{"compound": "Cd3Mg3S2Te4", "space_group": "Cm", "method": "DFT-HSE06", "calculated band gap [eV]": 2.0}